Simulation summary

| Crystal | Symmetry | Method | Result |
|---|---|---|---|
| Cd4SrLi | No. 187 | r2SCAN meta-GGA | volume 24 Å³/atom |
| Cu6ErO8Cl | No. 225 | r2SCAN+U | bulk modulus 156 GPa |
| Al4BaO7 | No. 62 | Boltzmann equation in r2SCAN | share of the lattice thermal conductivity that is tunnelling between modes at 300 K by the Boltzmann equation in r2SCAN 32.04 %; mean width of the phonons, as a share of their frequency, at 300 K by the Boltzmann equation in r2SCAN 3.24 % |
| Zr5Al3 | I4/mcm | r2SCAN meta-GGA | width of the hyperbolic range of photon energy 0.00 eV; chroma C* 2; lightness L* 79; redness a* 1; yellowness b* 2; least plasma energy over polarisations 1.75 eV |